First-principles data

## fluorite-type CrH2, non-spin-polarized
PBE results
formation energy: 0.07 eV atom⁻¹

## BaFeO3 (barium iron oxide) (P63mc)
r2SCAN+U results
formation energy: -2.19 eV atom⁻¹